adsorbed SiH3Cl on Si-terminated NbSi2(10-12) carrying 16.3 pre-adsorbed F per nm², 1.53 nm² cell
functional: optB88-vdW//rev-vdW-DF2
remark: the same calculation in rev-vdW-DF2 missed its lab check on clean surfaces; the surface itself rearranges; an adsorbed state may be short-lived; it may split as it lands; the layer has a lower arrangement that the search missed; may include a further rebuilding of the surface; it binds differently on the clean surface
change in adsorption energy from the clean surface (positive if weaker): 0.45 eV

Al(CH3)3 adsorbed on the Mo(110) surface precovered with 4.5 × 10^14 N(CH3)2/cm², 1.12 nm² cell
functional: rev-vdW-DF2
remark: this method missed its lab check on clean surfaces; an adsorbed state may be short-lived; it binds differently on the clean surface
change in adsorption energy from the clean surface (positive if weaker): 1.41 eV

CH3CH2OH on the TMM-covered Ru(0001) surface (2.9 TMM nm⁻²), 1.02 nm² cell, tmm: trimethylenemethane
functional: rev-vdW-DF2
remark: this method missed its lab check on clean surfaces; it binds differently on the clean surface
change in adsorption energy from the clean surface (positive if weaker): 0.52 eV

SiH2I2 adsorbed on Si-terminated MnP-type RhSi(011) (axes b < a < c) precovered with 4.4 PF3 per nm², 1.58 nm² cell
functional: RPBE//rev-vdW-DF2
remark: the same calculation in rev-vdW-DF2 missed its lab check on clean surfaces; an adsorbed state may be short-lived; it may split as it lands; it binds differently on the clean surface
change in adsorption energy from the clean surface (positive if weaker): -0.05 eV

SiHCl3 adsorbed on Si-terminated C54-TiSi2(111) precovered with 8.8 Br per nm², 1.36 nm² cell
functional: optB88-vdW//rev-vdW-DF2
remark: the same calculation in rev-vdW-DF2 missed its lab check on clean surfaces; the surface itself rearranges; a pose with a barely broken bond is lower; an adsorbed state may be short-lived; the layer has a lower arrangement that the search missed; the search may have missed a lower arrangement of the layer; may include a further rebuilding of the surface; the layer is metastable
change in adsorption energy from the clean surface (positive if weaker): -0.03 eV

SiCl4* on Si-terminated tetragonal MoSi2(112) with Mo* preadsorbed at 19.4 nm⁻², 1.24 nm² cell
functional: RPBE//rev-vdW-DF2
remark: the same calculation in rev-vdW-DF2 missed its lab check on clean surfaces; an adsorbed state may be short-lived; it may split as it lands; it binds differently on the clean surface
change in adsorption energy from the clean surface (positive if weaker): -0.24 eV

Co(PF3)4 adsorbed on Co/Si-terminated CoSi(100) precovered with 5.1 P per nm², 1.56 nm² cell
functional: r²SCAN+rVV10//rev-vdW-DF2
remark: the same calculation in rev-vdW-DF2 missed its lab check on clean surfaces; the surface itself rearranges; an adsorbed state may be short-lived; the slab's lower magnetic state isn't used; it binds differently on the clean surface
change in adsorption energy from the clean surface (positive if weaker): 0.88 eV

atomic H adsorbed on Rh(211) precovered with 2.2 acac per nm², 1.78 nm² cell, acac: acetylacetonate
functional: RPBE//rev-vdW-DF2
remark: the same calculation in rev-vdW-DF2 missed its lab check on clean surfaces; the clean surface's cell may differ in width
change in adsorption energy from the clean surface (positive if weaker): 0.18 eV

CH3 adsorbed on Al/Sc-terminated Al3Sc(111) precovered with 2.5 Me-amd per nm², 2.03 nm² cell, Me-amd: N,N'-dimethylacetamidinate
functional: RPBE//rev-vdW-DF2
remark: the same calculation in rev-vdW-DF2 missed its lab check on clean surfaces; the clean surface's cell may differ in width
change in adsorption energy from the clean surface (positive if weaker): 0.33 eV

Ni(acac)2 adsorbed on Al/Ni-terminated NiAl(110) precovered with 4.9 C2H5 per nm², 1.64 nm² cell, acac: acetylacetonate
functional: r²SCAN+rVV10//rev-vdW-DF2
remark: the same calculation in rev-vdW-DF2 missed its lab check on clean surfaces; it binds differently on the clean surface
change in adsorption energy from the clean surface (positive if weaker): 1.53 eV

adsorbed SiH3N(CH3)2 on Si-terminated Mo3Si(110) carrying 7.4 pre-adsorbed Br per nm², 1.35 nm² cell
functional: optB88-vdW//rev-vdW-DF2
remark: the same calculation in rev-vdW-DF2 missed its lab check on clean surfaces; it binds differently on the clean surface
change in adsorption energy from the clean surface (positive if weaker): 1.54 eV

adsorbed Si3H8 on Si-terminated CoSi2(111) carrying 5.4 pre-adsorbed Co per nm², 1.12 nm² cell
functional: optB88-vdW//rev-vdW-DF2
remark: the same calculation in rev-vdW-DF2 missed its lab check on clean surfaces; a pose with a barely broken bond is lower; an adsorbed state may be short-lived; it may split as it lands; it binds differently on the clean surface
change in adsorption energy from the clean surface (positive if weaker): -2.27 eV

NH2NH(ads) on Ir(111) precovered with cyclopentadienyl (Cp) groups at 1.9 per nm², 1.61 nm² cell
functional: r²SCAN+rVV10//rev-vdW-DF2
remark: the same calculation in rev-vdW-DF2 missed its lab check on clean surfaces; the layer has a lower arrangement that the search missed; the clean surface's cell may differ in width
change in adsorption energy from the clean surface (positive if weaker): 0.47 eV

TaCl5 on the CH3-modified TaSi2(10-12) slab (silicon termination, initial CH3 surface density 6.5 per nm²), 1.53 nm² cell
functional: optB88-vdW//rev-vdW-DF2
remark: the same calculation in rev-vdW-DF2 missed its lab check on clean surfaces; the surface itself rearranges; the clean surface was searched harder than the layer; it binds differently on the clean surface
change in adsorption energy from the clean surface (positive if weaker): 0.84 eV

SiH3SiHSiH3 adsorbed on Si-terminated IrSi(011) (axes b < a < c) precovered with 4.4 PF3 per nm², 1.57 nm² cell
functional: r²SCAN+rVV10//rev-vdW-DF2
remark: the same calculation in rev-vdW-DF2 missed its lab check on clean surfaces; an adsorbate has partly split; an adsorbed state may be short-lived
change in adsorption energy from the clean surface (positive if weaker): 1.32 eV

SiH4 adsorbed on Ru/Si-terminated CsCl-type RuSi(110) precovered with 3.1 PF3 per nm², 0.97 nm² cell
functional: RPBE//rev-vdW-DF2
remark: the same calculation in rev-vdW-DF2 missed its lab check on clean surfaces; an adsorbed state may be short-lived; it may split as it lands
change in adsorption energy from the clean surface (positive if weaker): 0.50 eV

AlH3(N(CH3)3) adsorbed on Al-terminated θ-CuAl2(001) precovered with 1.1 hfac per nm², 1.83 nm² cell, hfac: hexafluoroacetylacetonate
functional: RPBE//rev-vdW-DF2
remark: the same calculation in rev-vdW-DF2 missed its lab check on clean surfaces; the clean surface's cell may differ in width
change in adsorption energy from the clean surface (positive if weaker): 0.04 eV

SiHCl3 on Ni/Si-terminated NiSi(111) with 0.6 iPr-dad nm⁻² preadsorbed, 1.54 nm² cell, iPr-dad: 1,4-diisopropyl-1,4-diazabutadiene
functional: rev-vdW-DF2
remark: this method missed its lab check on clean surfaces; the clean surface's cell may differ in width
change in adsorption energy from the clean surface (positive if weaker): -0.11 eV

AlCl3* on Al/Co-terminated CoAl(110) precovered with 6.6 Cl*/nm², 0.91 nm² cell
functional: optB88-vdW//rev-vdW-DF2
remark: the same calculation in rev-vdW-DF2 missed its lab check on clean surfaces; the layer rearranges into a higher form than its reference, and a lower one may exist; an adsorbed state may be short-lived; it may split as it lands
change in adsorption energy from the clean surface (positive if weaker): 0.98 eV

Al(C2H5)3 adsorbed on aluminum-terminated Al3Ta(110) after deposition of 17.2 at./nm² of aluminum, 1.4 nm² cell
functional: optB88-vdW//rev-vdW-DF2
remark: the same calculation in rev-vdW-DF2 missed its lab check on clean surfaces; an adsorbed state may be short-lived; it may split as it lands
change in adsorption energy from the clean surface (positive if weaker): 0.32 eV

TiCpCl3 adsorbed on Al-terminated γ-TiAl(110) precovered with 6.6 H per nm², 1.37 nm² cell
functional: r²SCAN+rVV10//rev-vdW-DF2
remark: the same calculation in rev-vdW-DF2 missed its lab check on clean surfaces; the energy of spin polarization is rev-vdW-DF2's; the layer rearranges into a lower form than its reference; the slab's lower magnetic state isn't used; it binds differently on the clean surface
change in adsorption energy from the clean surface (positive if weaker): -0.94 eV

AlH3(N(CH3)3) adsorbed on Al/Rh-terminated RhAl(110) precovered with 5.9 Cl per nm², 1.01 nm² cell
functional: rev-vdW-DF2
remark: this method missed its lab check on clean surfaces; the layer rearranges into a higher form than its reference, and a lower one may exist; it may split as it lands
change in adsorption energy from the clean surface (positive if weaker): 0.34 eV